{"compound": "TiMoCo2", "space_group": "Fm-3m", "method": "DFT-PBE", "bulk modulus B0 [GPa]": 197}
{"compound": "CsCl-type KI", "method": "DFT (LDA)", "bulk modulus B0 [GPa]": 19, "observed": "bulk modulus 24.2 GPa (8-coordinate, high-pressure phase)"}
{"compound": "CsCl-type AgLi", "space_group": "Pm-3m", "method": "DFT-PBEsol", "bulk modulus B0 [GPa]": 52}
{"compound": "Ag2FeNi3O8", "space_group": "R-3m", "method": "MACE-MPA-0 (machine-learned potential)", "bulk modulus B0 [GPa]": 135}
{"compound": "Pt2PdNiGe4", "space_group": "Pm", "method": "PET-OMat-S (machine-learned potential)", "bulk modulus B0 [GPa]": 130}
{"compound": "LiCu2Zn", "space_group": "P4/mmm", "method": "DFT-PBE", "bulk modulus B0 [GPa]": 83}
{"compound": "InB2AsSb2", "space_group": "I-4m2", "method": "PET-MAD-S 1.6 (machine-learned potential)", "bulk modulus B0 [GPa]": 50}
{"compound": "Y2Sc3InN6", "space_group": "C2/m", "method": "DFT-PBE", "bulk modulus B0 [GPa]": 174}
{"compound": "β-Li3Sb", "system": "on the lattice of Li3Bi", "method": "DFT-PBE", "bulk modulus B0 [GPa]": 24}
{"compound": "TeTiO4", "space_group": "Cmmm", "method": "SevenNet-l3i5 (machine-learned potential)", "bulk modulus B0 [GPa]": 159}
{"compound": "Fe5Co3PtNi", "space_group": "Amm2", "method": "PET-OMat-S (machine-learned potential)", "bulk modulus B0 [GPa]": 155}
{"compound": "CuZn2ScSe4", "space_group": "I-42m", "method": "DFT (LDA)", "bulk modulus B0 [GPa]": 71}
{"compound": "CsGeBrI2", "space_group": "Cm", "method": "DFT-PBEsol", "bulk modulus B0 [GPa]": 14}
{"compound": "Ga4Te3Se", "space_group": "P3m1", "method": "PET-OMat-S+D3(BJ) (machine-learned potential)", "bulk modulus B0 [GPa]": 24}
{"compound": "BaPtCd", "space_group": "P-6m2", "method": "MACE-MPA-0 (machine-learned potential)", "bulk modulus B0 [GPa]": 46}
{"compound": "Ge3SSe2", "space_group": "P-3m1", "method": "DFT (LDA)", "bulk modulus B0 [GPa]": 71}
{"compound": "CoPd3", "space_group": "Pm-3m", "method": "DFT-PBE", "bulk modulus B0 [GPa]": 171}
{"compound": "Ga2AlP3", "space_group": "P3m1", "system": "on the lattice of Ga2AlAs3", "method": "PET-MAD-S 1.6+D3(BJ) (machine-learned potential)", "bulk modulus B0 [GPa]": 51}
{"compound": "RuCoPtSi6", "space_group": "Imm2", "method": "PET-OMat-S (machine-learned potential)", "remark": "doubtful: it relaxed to a cell whose proportions differ from the given one's by over 8%", "bulk modulus B0 [GPa]": 149}
{"compound": "KMgP", "space_group": "P4/nmm", "method": "DFT-PBEsol", "bulk modulus B0 [GPa]": 33}
{"compound": "PdFe2Co", "space_group": "P-6m2", "method": "PET-OMat-S (machine-learned potential)", "bulk modulus B0 [GPa]": 130}
{"compound": "In6PAs2Sb3", "space_group": "P3m1", "method": "DFT-PBEsol", "bulk modulus B0 [GPa]": 49}
{"compound": "MnFeCo2Ni4", "space_group": "Pmm2", "method": "MEAM (force field)", "bulk modulus B0 [GPa]": 193}
{"compound": "TaSi3C2Ge2", "space_group": "P3m1", "method": "PET-MAD-S 1.6 (machine-learned potential)", "bulk modulus B0 [GPa]": 122}
{"compound": "MgZn3S3Te", "space_group": "P3m1", "method": "DFT-PBEsol", "bulk modulus B0 [GPa]": 63}
{"compound": "CaF2-type PtAl2", "method": "PET-OMAD-S (machine-learned potential)", "bulk modulus B0 [GPa]": 133}
{"compound": "SnSi6C7", "space_group": "R3m", "method": "PET-MAD-S 1.6+D3(BJ) (machine-learned potential)", "bulk modulus B0 [GPa]": 198}
{"compound": "Ga2AlSb3", "space_group": "P3m1", "method": "DFT-PBE", "bulk modulus B0 [GPa]": 44}
{"compound": "Mn2NiCu", "space_group": "R3m", "method": "PET-OMat-S (machine-learned potential)", "bulk modulus B0 [GPa]": 167}
{"compound": "BaCo2Bi2O", "space_group": "P4/mmm", "method": "MACE-MPA-0 (machine-learned potential)", "bulk modulus B0 [GPa]": 52}
{"compound": "LuSiGeTaO8", "space_group": "I-4m2", "method": "SevenNet-0 (machine-learned potential)", "bulk modulus B0 [GPa]": 192}
{"compound": "PtAuCu2Zn4", "space_group": "Pmmm", "method": "SevenNet-l3i5 (machine-learned potential)", "bulk modulus B0 [GPa]": 135}